| compound | space group | system | experiment | functional | remark | result |
|---|---|---|---|---|---|---|
| Mo2O3 | Pbcn | - | - | hybrid DFT (HSE06) | - | calculated least direct gap 0.59 eV |
| L12 Ni3Pt | Pm-3m | - | saturation moment per atom 0.38 μB (Cu3Au type (L1_2), ordered, annealed, ordered; extrapolated to 0 K) | DFT (r2SCAN) | - | net magnetic moment 0.72 μB/atom |
| K6CaPbSc4S12 | P-1 | - | - | hybrid DFT (HSE06) | - | net magnetic moment 0.00 μB/atom |
| ZnTaN2 | R-3m | - | - | DFT (r2SCAN) | - | density 9.11 g/cm³; energy above competing phases 97 meV/atom; cohesive energy 5.55 eV/atom; states at Fermi level 0.08 per eV per atom |
| CsK2LiGe2Si2 | Pnma | - | - | DFT (r2SCAN) | - | net magnetic moment 0.00 μB/atom |
| LaGaWO6 | P21/c | - | - | DFT (r2SCAN) | - | density 6.97 g/cm³; energy above competing phases 48 meV/atom; cohesive energy 6.26 eV/atom |
| Li2Y2FeS5 | P3m1 | - | - | DFT (r2SCAN) | - | volume 20.3 Å³/atom |
| GaSn3As5 | P222 | - | - | r²SCAN+rVV10 | - | calculated least direct gap 0.76 eV |
| BaGa2TiO6 | R-3m | - | - | DFT (r2SCAN) | - | formation energy -2.71 eV/atom |
| BiCu4O3 | P-1 | - | - | r²SCAN+rVV10 | - | volume 13.2 Å³/atom |
| Rh5As2 | P6_3cm | - | - | r²SCAN+rVV10 | - | net magnetic moment 0.00 μB/atom |
| CuNi3O4(10-2) | C2/m | - | - | r²SCAN+U | - | ionization energy 5.07 eV |
| NiTi3N4 | P21/m | double counting: fixed, bands: pbesol, kelvin: 600 | - | PBEsol+DMFT at 600 K with a fixed double counting, paramagnetic | - | paramagnet's gap by DMFT 0.0 eV; mass enhancement by DMFT 2.53; electronic heat capacity coefficient γ by DMFT, per formula unit 42.1 mJ/(mol K²); paramagnet's largest lasting local moment along one axis by DMFT 0.57 μB; largest instantaneous local moment along one axis by DMFT 1.41 μB |
| ErMo3 | R-3m | - | - | DFT (r2SCAN) | - | formation energy 0.17 eV/atom |
| BiCuO3 | R3c | - | - | r²SCAN+U | - | formation energy -0.93 eV/atom |
| Ta3Ni2Ga | P4/mmm | - | - | DFT (r2SCAN) | - | density 13.70 g/cm³; energy above competing phases 167 meV/atom; cohesive energy 6.17 eV/atom; states at Fermi level 0.87 per eV per atom |
| NaCaFeO2F2 | P4/nmm | - | - | HSE06 fit to orders, Monte Carlo | classical, and 497 K with the quantum factor | Néel temperature by the fit to orders in HSE06 355 K |
| Ti2WO6 | P2_1/c | - | - | r²SCAN+U | - | density 6.37 g/cm³; energy above competing phases 14 meV/atom |
| Zn2V4O9 | P-1 | - | - | r²SCAN+U | - | shear modulus 80 GPa; Young's modulus 213 GPa |
| RbPO3 | Cmcm | (001) surface | - | DFT (r2SCAN) | perhaps lowered by a distortion | surface energy 0.37 J/m2 |
| CaSi2Sb | P2/c | - | - | DFT (r2SCAN) | - | density 3.57 g/cm³; energy above competing phases 133 meV/atom; cohesive energy 3.91 eV/atom; states at Fermi level 0.24 per eV per atom |
| SiN2O7 | P-1 | - | - | r²SCAN+rVV10 | - | density 2.15 g/cm³; energy above competing phases 24 meV/atom; cohesive energy 4.47 eV/atom |
| TiSnO4 | P-42_1m | - | - | r²SCAN+rVV10 | - | density 5.71 g/cm³; cohesive energy 5.92 eV/atom |
| Cr2MnGe | P2_1/m | - | - | DFT (r2SCAN) | - | density 6.59 g/cm³; energy above competing phases 45 meV/atom; cohesive energy 3.56 eV/atom; states at Fermi level 0.03 per eV per atom |
| Sc2VN3 | Immm | - | - | DFT-PBEsol | - | net magnetic moment 0.00 μB/atom |
| AlF3 | P4_12_12 | - | AlF3 (R-3c): band gap 11.0 eV (approximate value) | hybrid DFT (HSE06) | - | calculated band gap 8.66 eV |
| CoAlCr2N4 | R-3m | - | - | hybrid DFT (HSE06) | - | calculated band gap 2.16 eV |
| CoSb2Te5 | C2/m | - | - | r²SCAN+rVV10 | - | formation energy -0.10 eV/atom |
| WNi3Cu2 | Amm2 | - | - | DFT (r2SCAN) | - | density 11.61 g/cm³; energy above competing phases 125 meV/atom; cohesive energy 4.87 eV/atom; states at Fermi level 0.68 per eV per atom |
| BaMn2Te2S | Pmmn | (011) surface | - | r²SCAN+rVV10 | - | ionization energy 4.87 eV |
| Zn3NiTe5 | P3m1 | - | - | r²SCAN+rVV10 | - | calculated band gap 0.00 eV |
| CdZnSnBiSbTe | P3m1 | - | - | r²SCAN+rVV10 | - | formation energy -0.15 eV/atom |